Calculated properties

We ran ωB97M-V/SMD//B3LYP-D4 on the oxidation of the Ge–Ge bond in the germanium cluster model Ge(OH)3–GeH3 by HO2⁻ in aqueous solution (reactants plus 3 explicit H2O, etchant conc. 1 M, multistep oxidative route) (remark: this method missed its lab check; probably too high, as this functional overestimates saddles with a long O-O bond) and found that its electronic energy of the second transition state relative to the separated reactants (Ge-O forms, Ge-Ge breaks, O-O breaks and 2 H transfers) is 9.8 kJ/mol.
We ran ωB97M-V/SMD//B3LYP-D4 on the aqueous cleavage of the Si-O bond of SiH2(SiH3)-OH (a cluster model of silicon) by HF with H3O⁺ (3 more waters included explicitly, 1 mol dm⁻³ etchant with its components already associated, proceeds associatively) (remark: this method missed its lab check; no saddle was found, so a constrained structure stands in for it) and found that its TS2 electronic energy (Si-O bond breaks, vs. free reactants) is -43.3 kJ mol⁻¹.
When the aqueous oxidation of the Si-C bond of Si(OH)3-CH3 (a cluster model of a low-k organosilicate) by HO2⁻ (3 further explicit waters, etchant at 1 mol/L, multistep oxidation) is calculated with ωB97M-V/SMD//B3LYP-D4 (remark: this method missed its lab check; probably too high, as this functional overestimates saddles with a long O-O bond), the electronic energy of the second transition state relative to the separated reactants (C-O forms, Si-C breaks, O-O breaks and H transfer) is 53.1 kJ/mol.
When the aqueous oxidation of the Si-C bond of Si(OH)3-CH3 (a cluster model of a low-k organosilicate) by H2O2 with F⁻ (nonconcerted oxidation, 3 additional explicit H₂O, 1 M preformed etchant complex) is calculated with ωB97M-V/SMD//B3LYP-D4 (remark: this method missed its lab check; probably too high, as this functional overestimates saddles with a long O-O bond), the electronic energy of the second transition state relative to the separated reactants (C-O forms, Si-C breaks, O-O breaks and H transfer) is 116.9 kJ/mol.
When the aqueous Ge(OH)3-SnH3 + HF reaction (Ge–Sn cleavage, GeSn cluster model) (3 additional explicit water molecules, 1 M etchant, associative mechanism) is calculated with ωB97M-V/SMD//B3LYP-D4 (remark: this method missed its lab check; the vibrations don't confirm a saddle), the TS2 electronic energy (Ge-Sn bond breaks, vs. free reactants) is 71.0 kJ mol⁻¹.
We ran ωB97M-V/SMD//B3LYP-D4 on the wet-etch step in which HF and H3O⁺ in water jointly break the Sc-N bond of the ScN cluster model Sc(OH)2(H2O)-NHSc(OH)2(H2O) (extra explicit H2O: 3, etchant: 1 mol/L, preassociated, pathway: metal binds incoming ligand first) (remark: this method missed its lab check; no saddle was found, so a constrained structure stands in for it; includes the metal's uptake of water; the metal may hold too few waters; forms with a further bridge, which can be much lower, were left out) and found that its TS2 electronic energy (Sc-N bond breaks, vs. free reactants) is -213.1 kJ mol⁻¹.
When the Si(GeH3)2(SiH3)-H + HO2⁻ reaction (Si-H oxidation in water, cluster model of SiGe) (reactants plus 3 explicit H2O, etchant conc. 1 M, multistep oxidative route) is calculated with ωB97M-V/SMD//B3LYP-D4 (remark: this method missed its lab check; probably too high, as this functional overestimates saddles with a long O-O bond), the electronic energy of the second transition state relative to the separated reactants (H-O forms, Si-H breaks and O-O breaks) is 42.9 kJ/mol.
We ran ωB97M-V/SMD//B3LYP-D4 on the aqueous oxidation of the Si-H bond of SiH-H on an edge of a ten-atom cage cut from silicon and capped with H, as on a (100) face (a cluster model of silicon) by HO2⁻ (reactants plus 3 explicit H2O, etchant conc. 1 M, multistep oxidative route) (remark: this method missed its lab check; probably too high, as this functional overestimates saddles with a long O-O bond) and found that its electronic energy of the second transition state relative to the separated reactants (H-O forms, Si-H breaks, O-O breaks and H transfer) is 24.1 kJ/mol.
We ran ωB97M-V/SMD//B3LYP-D4 on the aqueous cleavage of the Si-Si bond of Si(OH)F-Si on an edge of a ten-atom cage cut from silicon and capped with H, as on a (100) face (a cluster model of silicon) by F⁻ (3 further explicit waters, etchant at 1 mol/L, associative path) (remark: this method missed its lab check; no saddle was found, so a constrained structure stands in for it) and found that its electronic energy of transition state 2, where the silicon–silicon bond breaks, relative to infinitely separated reactants is -58.8 kJ mol⁻¹.
When Ge-Ge bond cleavage by HF in the germanium cluster model GeHF2-GeH3 in water (3 additional explicit water molecules, 1 M etchant, associative mechanism) is calculated with ωB97M-V/SMD//B3LYP-D4 (remark: this method missed its lab check; the vibrations don't confirm a saddle), the electronic energy of transition state 2, where the germanium–germanium bond breaks, relative to infinitely separated reactants is 119.2 kJ mol⁻¹.
We ran ωB97M-V/SMD//B3LYP-D4 on the aqueous cleavage of the B-O bond of B(OH)F-OSi(OH)3 (a cluster model of borosilicate glass) by F⁻ (3 further explicit waters, etchant at 1 mol/L, associative path) (remark: this method missed its lab check; no saddle was found, so a constrained structure stands in for it) and found that its TS2 electronic energy (B-O bond breaks, vs. free reactants) is -1.5 kJ mol⁻¹.
We ran ωB97M-V/SMD//B3LYP-D4 on the aqueous oxidation of the Si-H bond of Si-H at a corner of a ten-atom cage cut from silicon and capped with H, as on a (111) face (a cluster model of silicon) by HO2⁻ (3 further explicit waters, etchant at 1 mol/L, multistep oxidation) (remark: this method missed its lab check; probably too high, as this functional overestimates saddles with a long O-O bond) and found that its electronic energy of the second transition state relative to the separated reactants (H-O forms, Si-H breaks and O-O breaks) is 37.0 kJ/mol.